DFT results

At the LAK on r²SCAN geometries level, an In atom (bonded to 5 O; to 6 O without the defect; 2.59 Å from the defect) at an O vacancy holding one H (charge +1; as H on metal; the missing O was bonded to 2 In, 1 Ga and 1 Zn; nearest metals Zn at 1.9 Å, In at 2.2 Å, Ga at 2.4 Å, In at 2.6 Å and Zn at 3.1 Å) in amorphous indium gallium zinc oxide with an atomic ratio of In:Ga:Zn = 2:1:2 (remark: such values missed their lab check, which had only other elements; a learned potential made the glass) shows a quadrupole coupling C_Q of ¹¹⁵In of 192 MHz.
According to HSE06 on r²SCAN geometries, an In atom (bonded to 6 O at 2.06 to 2.48 Å) in amorphous In-Ga-Zn oxide (In:Ga:Zn = 4:1:1) (defect-free, quenched sample 1) (remark: such values missed their lab check, which had only other elements; a learned potential made the glass) has a quadrupole coupling C_Q of ¹¹⁵In of 321 MHz.
According to LAK on r²SCAN geometries, an In atom (bonded to 5 O; 2.63 Å from the defect) at interstitial H (charge +1; as a hydroxyl; nearest metals In at 2.3 Å, Zn at 2.5 Å, In at 2.6 Å, In at 2.6 Å and In at 2.9 Å) in amorphous In-Zn oxide (In:Zn = 1:1) (remark: such values missed their lab check, which had only other elements; a learned potential made the glass) has a quadrupole coupling C_Q of ¹¹⁵In of 254 MHz.
At the LAK on r²SCAN geometries level, an In atom (bonded to 5 O at 2.10 to 2.20 Å) in amorphous InGaZnO4 (defect-free, quenched sample 2) (remark: such values missed their lab check, which had only other elements; a learned potential made the glass) shows a quadrupole coupling C_Q of ¹¹⁵In of 185 MHz.
According to r2SCAN meta-GGA, an In atom (bonded to 6 O at 2.11 to 2.21 Å) in amorphous indium gallium zinc oxide with an atomic ratio of In:Ga:Zn = 2:1:1 (no defects, quench #5) (remark: such values missed their lab check, which had only other elements; a learned potential made the glass) has a quadrupole coupling C_Q of ¹¹⁵In of 114 MHz and a field-gradient asymmetry η of 0.44.
At the LAK on r²SCAN geometries level, an In atom (bonded to 5 O; to 6 O without the defect; 2.60 Å from the defect) at interstitial H (charge +1; as a hydroxyl; nearest metals Ga at 2.4 Å, In at 2.6 Å, In at 2.6 Å, In at 2.9 Å and In at 3.2 Å) in non-crystalline In-Ga oxide of metal composition In:Ga = 1:1 (remark: such values missed their lab check, which had only other elements; a learned potential made the glass) shows a quadrupole coupling C_Q of ¹¹⁵In of 343 MHz.
At the r2SCAN meta-GGA level, an In atom (bonded to 6 O; to 5 O without the defect; 2.59 Å from the defect) at interstitial H (charge -1; as a hydroxyl; nearest metals In at 2.6 Å, In at 2.7 Å, In at 3.0 Å, In at 3.0 Å and In at 3.1 Å) in amorphous In-Ga-Zn oxide (In:Ga:Zn = 3:1:2) (remark: such values missed their lab check, which had only other elements; a learned potential made the glass; the structure isn't a minimum in HSE06; it may ionize in a larger cell; metals trap two of the electrons, and in HSE06 such forms are almost never as stable as charge +1; includes a lasting rearrangement of the glass) shows a quadrupole coupling C_Q of ¹¹⁵In of 164 MHz and a field-gradient asymmetry η of 0.65.
At the HSE06 on r²SCAN geometries level, an In atom (bonded to 6 O; 2.66 Å from the defect) at interstitial H (charge +1; as a hydroxyl; nearest metals Zn at 2.5 Å, In at 2.5 Å, In at 2.7 Å, In at 2.7 Å and In at 2.8 Å) in non-crystalline In-Zn oxide of metal composition In:Zn = 1:2 (remark: such values missed their lab check, which had only other elements; a learned potential made the glass) shows a quadrupole coupling C_Q of ¹¹⁵In of -122 MHz.
According to LAK on r²SCAN geometries, an In atom (bonded to 5 O at 2.04 to 2.47 Å) in amorphous In-Ga-Zn oxide (In:Ga:Zn = 2:2:1) (defect-free, quenched sample 4) (remark: such values missed their lab check, which had only other elements; a learned potential made the glass) has a quadrupole coupling C_Q of ¹¹⁵In of -169 MHz.
According to r2SCAN meta-GGA, an In atom (bonded to 5 O; 3.88 Å from the defect) at an O vacancy holding one H (charge +1; as H on metal; the missing O was bonded to 3 In; nearest metals In at 2.0 Å, In at 2.1 Å, In at 2.2 Å, In at 3.7 Å and In at 3.7 Å) in non-crystalline In-Ga oxide of metal composition In:Ga = 3:1 (remark: such values missed their lab check, which had only other elements; a learned potential made the glass) has a quadrupole coupling C_Q of ¹¹⁵In of -423 MHz and a field-gradient asymmetry η of 0.56.
At the LAK on r²SCAN geometries level, an In atom (bonded to 6 O at 2.10 to 2.35 Å) in amorphous indium gallium zinc oxide with an atomic ratio of In:Ga:Zn = 3:1:1 (no defects, quench #2) (remark: such values missed their lab check, which had only other elements; a learned potential made the glass) shows a quadrupole coupling C_Q of ¹¹⁵In of -264 MHz.
According to HSE06 on r²SCAN geometries, an In atom (bonded to 4 O at 2.03 to 2.18 Å) in non-crystalline In-Zn oxide of metal composition In:Zn = 2:1 (no defects, quench #1) (remark: such values missed their lab check, which had only other elements; a learned potential made the glass) has a quadrupole coupling C_Q of ¹¹⁵In of -304 MHz.
At the r2SCAN meta-GGA level, an In atom (bonded to 5 O; 3.61 Å from the defect) at interstitial H (charge +1; as a hydroxyl; nearest metals In at 2.6 Å, In at 2.7 Å, In at 2.7 Å, Ga at 2.9 Å and In at 3.0 Å) in amorphous indium gallium zinc oxide with an atomic ratio of In:Ga:Zn = 10:1:1 (remark: such values missed their lab check, which had only other elements; a learned potential made the glass) shows a quadrupole coupling C_Q of ¹¹⁵In of 232 MHz and a field-gradient asymmetry η of 0.31.
At the LAK on r²SCAN geometries level, an In atom (bonded to 5 O; to 6 O without the defect; 2.53 Å from the defect) at an O vacancy holding one H (charge -1; as H on metal; the missing O was bonded to 1 In, 1 Ga and 2 Zn; nearest metals Zn at 1.9 Å, Zn at 1.9 Å, In at 2.5 Å, Ga at 2.9 Å and In at 3.4 Å) in amorphous indium gallium zinc oxide with an atomic ratio of In:Ga:Zn = 1:1:2 (remark: such values missed their lab check, which had only other elements; a learned potential made the glass; it may ionize in a larger cell; metals trap two of the electrons, and in HSE06 such forms are almost never as stable as charge +1; includes a lasting rearrangement of the glass) shows a quadrupole coupling C_Q of ¹¹⁵In of -342 MHz.
According to LAK on r²SCAN geometries, an In atom (bonded to 6 O; 2.81 Å from the defect) at interstitial H (charge +1; as a hydroxyl; nearest metals Zn at 2.1 Å, Zn at 2.4 Å, In at 2.6 Å, In at 2.7 Å and Zn at 2.7 Å) in non-crystalline In-Zn oxide of metal composition In:Zn = 1:3 (remark: such values missed their lab check, which had only other elements; a learned potential made the glass; includes a lasting rearrangement of the glass) has a quadrupole coupling C_Q of ¹¹⁵In of -209 MHz.
According to HSE06 on r²SCAN geometries, an In atom (bonded to 6 O; to 5 O without the defect; 3.00 Å from the defect) at interstitial H (charge -1; as a hydroxyl; nearest metals In at 2.7 Å, In at 2.7 Å, In at 2.8 Å, In at 3.0 Å and In at 3.1 Å) in In2O3 in the amorphous phase (remark: such values missed their lab check, which had only other elements; a learned potential made the glass; it may ionize in a larger cell; metals trap two of the electrons, and in HSE06 such forms are almost never as stable as charge +1; the sign means little, as η is near 1) has a quadrupole coupling C_Q of ¹¹⁵In of -247 MHz.